| formula | space group | case | expt. | theory | volumetric mass density [g/cm^3] | mean nearest-neighbour (NN) spacing [angstrom] |
|---|---|---|---|---|---|---|
| AlTaO4 | #1 | Cm chemical order, 62% hetero-pairs | AlTaO4 (alumotantite, Pbcn): density 7.47 g/cm³ | r²SCAN | 6.064 | 1.807 |